r²SCAN+rVV10 shifted to the HSE06 gap predicts that MgBr2·9H2O in C2/c, #15 has a RI (long-wavelength limit) of 1.54, a high-frequency dielectric constant of 2.38, a n at 589 nm of 1.56, a Δn(λ → ∞) of 0.033, a birefringence (λ = 589 nm) of 0.034 and a V-number of 50.